{"compound": "SSeSnZn", "system": "2D sheet, +2% uniaxial strain in its plane, at right angles to a shortest lattice vector", "method": "DFT-PBE", "remark": "doubtful: it relaxed to a cell whose proportions differ from the given one's by over 8%", "strain energy per atom [meV atom⁻¹]": 0.012, "2D uniaxial stress σ (positive in tension) [N/m]": 0.065}
{"compound": "AlGaGe2Li2", "space_group": "No. 160", "system": "+3.6% shear strain between [11-20] and [0001]", "method": "SevenNet-l3i5+D3(BJ) (machine-learned potential)", "strain energy per atom [meV atom⁻¹]": 1.967, "shear component of the stress tensor [GPa]": 0.995}
{"compound": "scheelite-type CaMoO4", "space_group": "No. 88", "system": "-1.5% biaxial strain in the (001) plane, other dimensions held", "method": "DFT-PBEsol", "strain energy per atom [meV atom⁻¹]": 3.957, "average in-plane stress (tensile positive) [GPa]": -3.488}
{"compound": "CNTi2", "space_group": "No. 65", "system": "+4.5% shear strain between [100] and [010]", "method": "MACE-MPA-0 (machine-learned potential)", "strain energy per atom [meV atom⁻¹]": 13.41, "shear component of the stress tensor [GPa]": 9.758}
{"compound": "Hf2IrSi4Ti", "space_group": "No. 6", "system": "-2.25% uniaxial strain along [010]", "method": "PET-OMAD-S (machine-learned potential)", "strain energy per atom [meV atom⁻¹]": 0.693, "uniaxial tensile stress (negative in compression) [GPa]": -1.497}
{"compound": "cubic O3W", "system": "-0.8% biaxial strain in the (111) plane", "method": "DFT-PBEsol", "strain energy per atom [meV atom⁻¹]": 1.922, "average in-plane stress (tensile positive) [GPa]": -2.415}
{"compound": "ordered In0.5Ga0.5Se", "space_group": "No. 160", "system": "+3% uniaxial strain along [1-100]", "method": "rev-vdW-DF2", "strain energy per atom [meV atom⁻¹]": 4.494, "uniaxial tensile stress (negative in compression) [GPa]": 1.776}
{"compound": "S2Sn", "system": "2D sheet, +1.6% uniaxial strain along a shortest lattice vector, other dimensions held", "method": "DFT-PBE", "strain energy per atom [meV atom⁻¹]": 1.809, "2D uniaxial stress σ (positive in tension) [N/m]": 1.022}
{"compound": "tetragonal C2Sr", "system": "+3% uniaxial strain along [110]", "method": "PET-OMAD-S (machine-learned potential)", "strain energy per atom [meV atom⁻¹]": 4.389, "uniaxial tensile stress (negative in compression) [GPa]": 2.398}
{"compound": "Tl2TaNbO6", "space_group": "P4/mmm", "system": "+2% uniaxial strain along [110]", "method": "DFT (LDA)", "remark": "doubtful: it includes the strain energy of another functional's geometry", "strain energy per atom [meV atom⁻¹]": 6.993}
{"compound": "L10 NiFe", "space_group": "P4/mmm", "system": "-4.5% biaxial strain in the (001) plane, other dimensions held", "method": "EAM (force field)", "strain energy per atom [meV atom⁻¹]": 108.6, "average in-plane stress (tensile positive) [GPa]": -42.59}
{"compound": "MoSSe", "system": "sheet, +2% biaxial strain in its plane", "method": "DFT-PBEsol", "strain energy per atom [meV atom⁻¹]": 10.64, "average in-plane stress (tensile positive) [N/m]": 2.930}